[DD-RSH-CAM with spin-orbit coupling] HfSiO4 in I41/amd: offset of the lowest direct gap above the band gap calculated with DD-RSH-CAM = 0.41 eV
[DD-RSH-CAM] theta-Al2O3 in C2/m: offset of the lowest direct gap above the band gap calculated with DD-RSH-CAM = 0.32 eV
[DD-RSH-CAM with spin-orbit coupling] orthorhombic RhLaO3: offset of the lowest direct gap above the band gap calculated with DD-RSH-CAM = 0.00 eV
[DD-RSH-CAM with spin-orbit coupling] magnesium cadmium selenide (Mg3CdSe4) in P-43m: offset of the lowest direct gap above the band gap calculated with DD-RSH-CAM = 0.00 eV
[DD-RSH-CAM] magnesium vanadium oxide (Mg4V2O9) in P-3c1: offset of the lowest direct gap above the band gap calculated with DD-RSH-CAM = 0.00 eV
[DD-RSH-CAM with spin-orbit coupling] calcium zinc oxide (Ca2ZnO3) in Cmc2_1: offset of the lowest direct gap above the band gap calculated with DD-RSH-CAM = 0.04 eV
[DD-RSH-CAM with spin-orbit coupling] zinc telluride (ZnTe): offset of the lowest direct gap above the band gap calculated with DD-RSH-CAM = 0.00 eV
[DD-RSH-CAM with spin-orbit coupling] silver magnesium indium sulfide (AgMg2InS4) in Pmn2_1: offset of the lowest direct gap above the band gap calculated with DD-RSH-CAM = 0.00 eV
[DD-RSH-CAM with spin-orbit coupling] Cd4SeS3 in Pmn21: offset of the lowest direct gap above the band gap calculated with DD-RSH-CAM = 0.00 eV
[DD-RSH-CAM] Sc2H3P3O9 in Pnma: offset of the lowest direct gap above the band gap calculated with DD-RSH-CAM = 0.01 eV
[DD-RSH-CAM with spin-orbit coupling] silver indium aluminum oxide (Ag2InAlO4) in P-3m1: offset of the lowest direct gap above the band gap calculated with DD-RSH-CAM = 0.98 eV
[DD-RSH-CAM with spin-orbit coupling] cuprite (Cu2O): offset of the lowest direct gap above the band gap calculated with DD-RSH-CAM = 0.00 eV